Simulation summary

crystal  symmetry  theory  elastic shear modulus [GPa]  modulus of elasticity in tension [GPa]
ordered W$_{0.5}$Mo$_{0.5}$O$_3$  P2$_1$/c  r2SCAN+U  45.9  99
FePd$_6$Pt  Fm$\bar{3}$m  r²SCAN  66  179
ordered BiSbTe$_{0.5}$Se$_{2.5}$  Pm  r2SCAN+rVV10  20  50
CaMgCu4  F-43m  r²SCAN  33  89